Calculated properties

| Compound | Functional | Remark | Reaction energy relative to isolated adsorbed species, without coadsorbate interactions [eV] |
|---|---|---|---|
| decomposition of adsorbed CH₂C(C)C(C)CH to adsorbed CH₂CC and adsorbed CHCC on the Ru(101̄1) surface | rev-vdW-DF2 | not checked against measurements | -0.16 |
| the reaction Mo((CH3)3CN)2Cl2* → Mo((CH3)3CN)2Cl* + Cl* on Mo(110) | r2SCAN+rVV10//rev-vdW-DF2 | this method puts whole depositions too far uphill | -0.18 |